Calculated properties

N3NbTa2 [#174], neutral Nb-on-Ta antisite defect (3-fold site), 36-atom host supercell / GGA-PBE / mean outward NN displacement Δr around the defect 0.006 angstrom / maximum change in position of a host atom 0.006 angstrom
Li3Pb [#225], neutral Li-on-Pb antisite defect, 32-atom host supercell / GGA-PBEsol / mean outward NN displacement Δr around the defect 0.100 angstrom / maximum change in position of a host atom 0.116 angstrom
Al2O5Si [#63], neutral Al vacancy, 48-atom host supercell / GGA-PBEsol / mean outward NN displacement Δr around the defect 0.151 angstrom / maximum change in position of a host atom 0.239 angstrom
La2O9SiTi2 [#12], neutral Si-on-Ti antisite defect (site 1 of 2), 28-atom host supercell / GGA-PBEsol / mean outward NN displacement Δr around the defect -0.138 angstrom / maximum change in position of a host atom 0.230 angstrom